Calculated properties

Q: What does LAK on r2SCAN geometries give for an O atom (bonded to 2 Ga and 1 Zn; 3.74 Å from the defect) at an O vacancy holding one H (charge -1; as H on metal; the missing O was bonded to 1 In and 3 Zn; nearest metals In at 1.6 Å, Zn at 2.0 Å, Zn at 2.0 Å, Zn at 2.2 Å and Zn at 3.1 Å) in a-In–Ga–Zn–O with cation ratio In:Ga:Zn = 2:1:3 (remark: such values missed their lab check; a learned potential made the glass; it may ionize in a larger cell; metals trap two of the electrons, and in HSE06 such forms are almost never as stable as charge +1)?
A: The quadrupole coupling C_Q of ¹⁷O is 4.92 MHz.

Q: What does HSE06 on r2SCAN+rVV10 geometries give for the antipolar Pbca polymorph of ZrO₂ containing 3.12% lanthanum in its cation sublattice and 1.56% chlorine in its anion sublattice (stress-free, Zr₃₁LaO₆₃Cl SQS supercell, one configuration) (remark: not checked against measurements)?
A: The energy relative to the polar Pca21 phase is -8.7 meV per formula unit.

Task: estimate the DFT-r2SCAN result for an In atom (bonded to 6 O; 3.85 Å from the defect) at an O vacancy holding two H (charge 0; as two H on metals; the missing O was bonded to 3 In and 1 Ga; nearest metals In at 2.1 Å, Ga at 2.2 Å, In at 2.4 Å, In at 2.4 Å and Ga at 3.7 Å) in a-In–Ga–Zn–O with cation ratio In:Ga:Zn = 3:2:1 (remark: such values missed their lab check, which had only other elements; a learned potential made the glass).
Answer: quadrupole coupling C_Q of ¹¹⁵In -296 MHz and field-gradient asymmetry η 0.67

Task: estimate the harmonic transition-state theory on RPBE//rev-vdW-DF2 result for the reaction CH3CH(CH3)OH* → CH3CH(CH2)OH* + H* on Mo(110) precovered with 1.8 CH2CHCHCH2 per nm² (1.12 nm² cell) (remark: the layer has a lower arrangement that the search missed; any barrier to entering the layer is left out; may be too fast, as any rise to the separated fragments isn't counted).
Answer: log10 of the reaction probability per collision from the gas (300 °C, if the layer doesn't block it) -12.8

Q: What does DFT-r2SCAN give for gallium-site calcium complexed with a gallium-site vacancy (Ca_Ga–V_Ga) in beta-Ga₂O₃ (C2/m, monoclinic) (4-fold O-coordinated Ga site (mean distance 1.84 Å) and 6-fold O-coordinated Ga site (mean distance 2.00 Å), total magnetic moment 1 μB for q = +1 and 2 μB for q = 0) (remark: the same atoms are lower as another defect; the spin is unsure; may be a broken-symmetry spin state; the carrier's state changes on the way, so the curve is extrapolated; the carrier changes its orbital on the way; from an extrapolated curve; such barriers missed their lab check, and real ones can be far lower)?
A: The classical capture barrier from the configuration-coordinate curves (electron capture at charge +1) is 0.95 eV and the Marcus capture barrier (electron capture at charge +1) is 0.87 eV.

Task: estimate the DFT-HSE06 result for aluminum-site calcium complexed with aluminum-site zirconium (Ca_Al–Zr_Al) in wurtzite AlN (P6₃mc, hexagonal) (lowest formation energy configuration for each q) (remark: its two charges lie on unlike sites or axes; not checked against measurements).
Answer: transition level above the valence band top at a hydrostatic volume change of -1.5% (+1/0) 0.629 eV, transition level above the valence band top at a hydrostatic volume change of +1.5% (+1/0) 0.612 eV, transition level above the valence band top at -2% biaxial strain in the (001) plane (+1/0) 0.813 eV, transition level above the valence band top at +2% biaxial strain in the (001) plane (+1/0) 0.429 eV, transition level above the valence band top at -1% strain under uniaxial stress along [100] in the most favourable orientation (+1/0) 0.669 eV and transition level above the valence band top at +1% strain under uniaxial stress along [100] in the most favourable orientation (+1/0) 0.602 eV

Q: What does DFT-HSE06 give for a platinum interstitial (Ptᵢ) in ordered Ga₀.₁₂₅Al₀.₈₇₅N (Cm, monoclinic) (atomically ordered alloy)?
A: The distance from the Pt atom to its nearest neighbour, N (charge +4) is 2.07 Å, the distance from the Pt atom to its nearest neighbour, N (charge +3) is 2.13 Å, the distance from the Pt atom to its nearest neighbour, N (charge +2) is 1.89 Å, the distance from the Pt atom to its nearest neighbour, N (charge +1) is 1.94 Å, the distance from the Pt atom to its nearest neighbour, N (charge 0) is 1.97 Å and the distance from the Pt atom to its nearest neighbour, N (charge -1) is 2.00 Å.

Q: What does r2SCAN on HSE06 geometries give for interstitial Co in α-Al2O3 (R-3c) (charge +1, spin 1, about S6 symmetry, nucleus: Al with 6 O at 1.84 to 2.01 Å and 1 Co at 2.18 Å, 2.18 Å from the atom with the most spin, mean of 2 alike)?
A: The quadrupole coupling eQVzz/h of ²⁷Al is -5.76 MHz and the net spin on the atom (in its Voronoi cell) is -0.012 electrons.

Q: What does ωB97X-D3(BJ) give for the gas-phase insertion NbH3Cp2 + SiCl2 → NbH2(SiHCl2)Cp2?
A: The activation entropy at 298 K and 1 bar (from separated reactants, singlet path) is -172.2 J/(mol K) and the zero-point contribution to the activation enthalpy (from separated reactants, singlet path) is 8.4 kJ/mol.

Task: estimate the r2SCAN ΔSCF on r2SCAN+rVV10 geometries result for a surface Si atom (bonded to H and 3 Si, and to Ni of the adsorbate; 0.2 Å below the adsorbate-free surface's top heavy atom) beside the adsorbed product of the step Si-H* + Ni(iPr-amd)2 → Si-Ni(iPr-amd)* + HiPr-amd (iPr-amd = N,N'-diisopropylacetamidinato) on silicon (100) surface in the 2×1 reconstruction with one hydrogen atom bonded to each dimer atom (coverage = 0.85/nm2) (remark: its lab check passed, but had no case like this; the product may have lower forms).
Answer: core-level Si 2p3/2 binding energy (from the vacuum level of the adsorbate-free surface, calibrated to one measured line) 104.07 eV, core-level Si 2p3/2 binding-energy shift (relative to the substrate's own line) 0.22 eV, initial-state part of the Si 2p3/2 shift (relative to the substrate's own line) 0.10 eV and final-state (screening) part of the Si 2p3/2 shift (relative to the substrate's own line) 0.12 eV

Q: What does CCSD(T)//ωB97X-D3(BJ) give for the gas-phase dissociative ionization e⁻ + TaCl5(NH3) → TaCl4(NH3)⁺ + Cl + 2 e⁻ (remark: not checked against measurements)?
A: The thermochemical threshold energy at 0 K is 10.44 eV.

Task: estimate the DFT-r2SCAN result for an O atom (bonded to 4 Zn; 2.86 Å from the defect) at interstitial H (charge -1; as H on metal; nearest metals Zn at 1.6 Å, Zn at 1.7 Å, Zn at 2.8 Å, Zn at 3.1 Å and Zn at 3.2 Å) in amorphous Ga-Zn oxide (Ga:Zn = 1:5) (remark: such values missed their lab check; a learned potential made the glass; usually not the lowest form at this charge; includes a lasting rearrangement of the glass).
Answer: quadrupole coupling C_Q of ¹⁷O -1.59 MHz and field-gradient asymmetry η 0.84

Q: What does TASK give for an As vacancy near the interface of pseudomorphic In0.5Al0.5As on In0.5Ga0.5As(001) (0.7 Å into the In0.5Ga0.5As from interface 1, at a site bonded to 1 Al + 1 Ga + 2 In) (remark: one site in one model; the same calculation in HSE06 missed its lab check)?
A: The transition level above valence band of In0.5Ga0.5As (+1/-1) is 0.69 eV.

Task: estimate the r2SCAN+rVV10 result for the band of the W-F stretch of F bonded to Ru and W (mixed with the skeletal bend at W bonded to five F and three Ru; the lower in wavenumber of 2 such; one mode per cell) at the reacting site after the step WF6 → WF5* + F* on pristine Ru(0001) slab (cell covering 1.0 square nanometres) (remark: the product may have lower forms).
Answer: mean length of the stretching bonds 2.023 Å, Cartesian force constant between the bond's two atoms (along the bond) 7.6 eV/Å² and share of the named motion in the band 30 %

Q: What does DFT-r2SCAN give for Be1 Te1 (F4̄3m, cubic) (under (111)[11̄0] shear, all other stress components relaxed) (remark: this method missed its lab check)?
A: The ideal shear strength (first peak of the true stress) is 7.88 GPa and the ratio of the ideal strength to the shear modulus is 0.218.

Task: estimate the PBEsol ΔSCF on r2SCAN+rVV10 geometries result for a surface Ti atom (bonded to 5 O, and to C of the adsorbate; 0.9 Å below the adsorbate-free surface's top heavy atom) beside the adsorbed product of the step AlMe3 → AlMe2* + Me* on bare (110) surface of rutile TiO₂ (coverage = 0.87/nm2) (remark: its lab check passed, but had no case like this; the product may have lower forms; less sure, as electrons probably drifted into a level that the hole pulls down; less sure for a transition metal in a compound).
Answer: core-level Ti 2p3/2 binding-energy shift (relative to the substrate's own line) -0.22 eV

Q: What does LAK on r2SCAN geometries give for an O atom (bonded to 1 In and 3 Zn; to 1 In and 4 Zn without the defect; 3.17 Å from the defect) at an O vacancy holding one H (charge -1; as H on metal; the missing O was bonded to 2 In and 1 Ga; nearest metals In at 2.0 Å, In at 2.1 Å, Ga at 2.1 Å, Zn at 2.7 Å and Zn at 3.2 Å) in a-In–Ga–Zn–O with cation ratio In:Ga:Zn = 2:1:1 (remark: such values missed their lab check; a learned potential made the glass; it may ionize in a larger cell; metals trap two of the electrons, and in HSE06 such forms are almost never as stable as charge +1)?
A: The quadrupole coupling C_Q of ¹⁷O is 1.48 MHz.

Q: What does r2SCAN molecular dynamics give for one impact of a neutral 35 eV Ar atom on β-Si₃N₄(0001) (clean, reconstructed surface) (impinging along the normal, 0.1 Å off the middle of the widest gap between top atoms, lateral distances 0.24 Å to N sitting 1.7 Å below the top and 1.54 Å to Si sitting 1.9 Å below the top, 0 K slab, depths referenced to the host's top atom (positive below, negative above)) (remark: one trajectory, not a mean)?
A: The kinetic energy of the slab (at 48.2 fs) is 9.83 eV, the kinetic energy of the slab (at 90 fs) is 5.00 eV, the kinetic energy of the slab (at 162.4 fs) is 7.45 eV, the kinetic energy of the slab (at 184.4 fs) is 8.71 eV, the kinetic energy of the slab (at 200.2 fs) is 8.25 eV and the kinetic energy of the slab (at 229.6 fs) is 6.40 eV.

Q: What does HISS give for an oxygen interstitial (Oᵢ) in monoclinic ZrO₂ (P2₁/c, monoclinic) (spin state with total moment 0 μB for defect charge +2 and 1 μB for defect charge +1) (remark: a lower electronic state was found; one charge is never the lowest (negative U); the carrier changes its orbital on the way; the host also self-traps holes; such barriers missed their lab check, and real ones can be far lower)?
A: The classical capture barrier from the configuration-coordinate curves (hole capture at charge +1) is 0.18 eV and the Marcus capture barrier (hole capture at charge +1) is 0.24 eV.

Q: What does rev-vdW-DF2 give for H–I bond scission in adsorbed HI to give adatoms on fluorine-precovered Rh(111) (11.9 F atoms/nm²) (1.01 nm² of surface per periodic cell) (remark: this method missed its lab check on clean surfaces' barriers; no saddle, as the path falls straight to the products)?
A: The energy of the proposed path's top above the separately adsorbed products is 0.64 eV.

Q: What does rev-vdW-DF2 give for W on Se's site in free-standing monolayer 2H-MoSe2 (remark: such values missed their lab check)?
A: The transition level above valence band (0/-1) is 1.18 eV, the transition level below conduction band (0/-1) is 0.32 eV and the transition level relative to the vacuum level (0/-1) is -4.36 eV.

Task: estimate the r2SCAN ΔSCF on HSE06 geometries result for a Ga atom (bonded to 1 H at 1.69 Å and 3 O at 1.79 to 1.85 Å; bonded to the added H; 1.0 Å into the amorphous In3GaZn2O8 from the interface) at an O vacancy with added 2 H (charge +2; 0.4 Å into the amorphous In3GaZn2O8 from the interface) in a stack of all-amorphous HfO₂-on-In₃GaZn₂O₈ stack (remark: atoms' shifts narrowly missed their lab check; one small model of the interface).
Answer: core-level Ga 2p binding-energy shift (relative to the mean line inside the amorphous In3GaZn2O8 without the defect) 0.93 eV

Q: What does r2SCAN with HSE06 band edges give for a manganese interstitial (Mnᵢ) in ferroelectric orthorhombic HfO₂ (remark: a lower state may be missing; less sure for a partly filled d or f shell; an unsure finite-size correction; the host's gap may be too narrow)?
A: The transition level above valence band (+4/+3) is 1.95 eV and the transition level below conduction band (+4/+3) is 4.13 eV.

Q: What does binary-encounter-Bethe (BEB) theory on G0W0 levels//ωB97X-D3(BJ) give for gaseous Ag(PMe3) (name: (trimethylphosphine)silver) (remark: not checked against measurements)?
A: The electron-impact ionization rate coefficient (Maxwellian electrons, kT = 2 eV) is 3.6e-15 m³/s, the electron-impact ionization rate coefficient (Maxwellian electrons, kT = 3 eV) is 1.3e-14 m³/s, the electron-impact ionization rate coefficient (Maxwellian electrons, kT = 5 eV) is 4.8e-14 m³/s and the electron-impact ionization rate coefficient (Maxwellian electrons, kT = 10 eV) is 1.8e-13 m³/s.